Calculated properties

formula  space group  case  theory  remark  result
ScHf2Zn9  C2/m  cadmium incorporated on the zinc sublattice (Cd(Zn)) (site 2 of 3), 1 in 27  HSE06  -  substitution energy 0.41 eV
MnAu8Cu2  C2/m  -  PBEsol  -  mean distance from Au to its 12 nearest neighbours 2.827 Å
YIrInGa4  P4/mmm  neutral Ir vacancy, 28-atom cell  r2SCAN+D3(BJ)+SOC  -  density of states within about 0.4 eV of the Fermi level 0.314 states/eV per atom
L11 PtCu  R-3m  titanium incorporated on the platinum sublattice (Ti(Pt)), 1 in 16  r2SCAN  -  density of states within about 0.4 eV of the Fermi level 0.494 states/eV per atom
CdS  R3m  phosphorus incorporated on the sulfur sublattice (P(S)) (site 3 of 3), 1 in 12  PBEsol+SOC  doubtful: the moment doesn't fit the electron count, so bands are partly filled on this k-mesh  net spin moment of the cell 0.555 μB; largest spin moment on one atom 0.124 μB; largest orbital moment on one atom, in size 0.002 μB
Ba2TiRuO6  P4/mmm  neutral oxygen interstitial (O(i)), 30-atom cell, from the pure elements  MACE-MPA-0 (machine-learned potential)  -  defect formation energy 1.56 eV
PuOBr  P4/nmm  (100) surface, 10.1 Å film  HSE06  -  net moment 1.67 μB per atom
CsPb2F5  I4/mmm  (100) surface, 11.8 Å film  r2SCAN+rVV10  doubtful: the cell's symmetry or starting geometry may have kept it from a lower structure  theoretical smallest direct gap 3.697 eV
ZnSiPAs  I2_12_12_1  germanium incorporated on the phosphorus sublattice (Ge(P)), 1 in 8  r2SCAN  -  substitution energy 1.72 eV
UAsS(1 0 0) surface  P4/nmm  9.5 Å film  HSE06  doubtful: it includes the strain energy of another functional's geometry  surface energy 0.90 J/m²
In5AlAs6  Pm  -  r2SCAN+SOC  -  theoretical widest gap near the Fermi level 0.312 eV; theoretical gap between filled and empty levels 0.312 eV
La3Ni4Si2  C2/m  -  r2SCAN  -  volume 19.6 Å³ per atom
W8Ge2GaSi13  Cm  middle pair  PET-OMat-S (machine-learned potential)  doubtful: the cells may differ in a second way, such as a distortion that only some of them made, so their differences needn't come from the stated change  interaction energy of the pair (negative for attraction) 0.160 eV
Y3Pt2AuZn3  -  (10-10)-oriented film, about 13 Å thick, with La for the outermost Y  r2SCAN  -  density of states within about 0.2 eV of the Fermi level 0.679 states/eV per atom
WNi2(1 1 0) surface  Immm  10.6 Å film  HSE06  doubtful: it includes the strain energy of another functional's geometry  surface energy 2.70 J/m²
orthorhombic Cu2GeSe3  -  silicon incorporated on the germanium sublattice (Si(Ge)), 1 in 5  r2SCAN  -  density of states within about 0.4 eV of the Fermi level 0.175 states/eV per atom
ordered GeS0.4Se0.2Te0.4  P1  neutral germanium vacancy defect (Vac(Ge)) (site 4 of 5), 50-atom cell, from the pure elements  r2SCAN  doubtful: it includes the strain energy of another functional's geometry  defect formation energy -0.68 eV
Zn2Cr3GaSe8  R-3m  neutral selenium vacancy defect (Vac(Se)) (next to 2 Cr, 1 Ga and 1 Zn), 28-atom cell, from the pure elements  PBEsol  not the ground state  defect formation energy 2.80 eV
Ca2Cu3NiAs4  P-4m2  -  PBEsol  -  density of states within about 0.4 eV of the Fermi level 0.401 states/eV per atom
CuAuAg7  P312  -  HSE06  -  density of states within about 0.4 eV of the Fermi level 0.216 states/eV per atom; highest zone-centre vibration of the computed cell 150.5 cm⁻¹; energy of mixing from Au2Ag7 and Cu2Ag7 in the P-31m structure -8.246 meV/atom
CdAlAsSe  R3m  -  LAK  doubtful: it includes the strain energy of another functional's geometry  energy of formation -0.67 eV per atom
Hf2TiN2  C2/m  -  optB88-vdW  doubtful: it includes the strain energy of another functional's geometry  energy of formation -1.79 eV per atom
HfSi3Ge3C7  Cm  -  PBEsol  -  energy of formation 0.09 eV per atom
NbSn2S6  P-31m  isolated sheet, 2 layers  HSE06+D3(BJ)  -  theoretical band gap 0.00 eV